ZnCoFeTi [Pmmm] by r²SCAN -> nearest neighbours (Fe–Zn) 2.53 Å, nearest neighbours (Ti–Co) 2.53 Å
GaMnCr2N [Pmm2] by r²SCAN -> elastic constant (C44) 41.3 GPa, elastic constant (C55) 52.7 GPa, elastic constant (C66) 52.4 GPa
Ga6CoSr [P4/mmm] by r²SCAN -> volume 18.2 Å³/atom
BiH3S3O12 [P63] by r²SCAN -> electrons per atom (filled shells, S 3p) 1.3, band centre from the valence band top (filled shells, S 3p) -6.30 eV, electrons per atom (filled shells, O 2p) 4.9, band centre from the valence band top (filled shells, O 2p) -3.06 eV
MgCa2Ba [P4/mmm] by r²SCAN -> energy of formation -0.01 eV/atom
Au2ScCaSi2 [P-6m2] by r²SCAN -> permittivity at 633 nm (ε1) 8.0, permittivity at 633 nm (ε2) 12
ScAgKCl6 [C2] by r²SCAN+rVV10 -> energy of formation -1.81 eV/atom
AgCu2Ca2 [P4/mbm] by r²SCAN -> permittivity at 633 nm (ε1) -12, permittivity at 633 nm (ε2) 7.8
RbAsSe2 [C2/c] by r²SCAN+SOC -> valence spin splitting 0.00 meV, valence spin splitting coefficient α 0.00 eV Å, conduction spin splitting 0.00 meV, conduction spin splitting coefficient α 0.00 eV Å
Cu2CmO4 [I41/a] by r²SCAN+U -> nearest neighbours (Cu–O) 1.89 Å, nearest neighbours (Cm–O) 2.43 Å
NpMnBa2S5 [Cmc21] by r²SCAN+rVV10 -> largest spin moment within a sphere 4.02 μB, best other order less best altermagnet -2.0 meV per magnetic atom
AgInSe2O8 [R-3] by r²SCAN shifted to the HSE06 gap -> onset of direct absorption at 1 per μm 4.65 eV, computed onset above band gap 0.93 eV, onset of direct absorption at 10 per μm 5.49 eV, direct absorption at 589 nm 0.00 per μm, efficiency of an ideal solar cell 0.5 μm thick by direct absorption 0.0 %
Pt3Nb13 [Amm2] by r²SCAN -> mean Bader basin volume (Nb) 16.4 Å³, mean Bader basin volume (Pt) 22.0 Å³
ZrCu3Se4 [P-43m] by r²SCAN -> plasma frequency 2.18 eV, rms Fermi velocity 2.04 ×10⁵ m/s, resistivity times mean free path 22.2 ×10⁻¹⁶ Ω m²
RuO2 [Pbcn] by r²SCAN -> bulk modulus 251 GPa; vs experimental value: RuO2 (phase not stated): bulk modulus 270 GPa (single crystal, isothermal, K' assumed 4, diamond anvil cell XRD)
YCu4P2 [P42/mnm] by r²SCAN -> interband ε2 (0.5 eV) 17, interband ε2 (0.75 eV) 18, interband ε2 (1 eV) 11, interband ε2 (1.25 eV) 11, interband ε2 (1.5 eV) 16, interband ε2 (2 eV) 12
ordered CaPd2Sb1.5As0.5 [P-4m2] by r²SCAN -> reflectance (450 nm) 26 %, reflectance (550 nm) 55 %, reflectance (633 nm) 66 %, reflectance (650 nm) 68 %
Pu2K2F7 [Cmmm] by r²SCAN -> magnetisation 0.62 T, spin polarisation at Fermi level 97 %
Pd5Ca2Si3 [Ibam] by r²SCAN -> mean Bader charge (Ca) 1.46 e, mean Bader charge (Pd) -0.93 e, mean Bader charge (Si) 0.58 e
FrIF4 [I4/mcm] by r²SCAN -> energy of formation -2.02 eV/atom
C18H20Cu2I2N2O4S2 [P-1] by r²SCAN+rVV10 -> electron mass within layers 4.9 m_e, electron density of states mass 6.8 m_e, effective density of conduction states at 300 K 4.4e+20 per cm³, distance to the next conduction band 1.28 eV, hole mass 11 m_e, hole mass within layers 7.6 m_e
CrI2·2H2O [C2/m] by HSE06 -> sizes of the largest moments within atomic spheres (Cr) 3.13 μB
CuAu2GeTe4 [I-4] by r²SCAN+rVV10 -> absorption of a small sphere in water (400 to 700 nm) 13 μm²/μm³, absorption of a small sphere in water (700 to 1350 nm) 11 μm²/μm³
Gd2H2I3Cl [P3m1] by r²SCAN+rVV10 shifted to the HSE06 gap -> refractive index at 589 nm (across c) 2.24, refractive index at 589 nm (along c) 2.19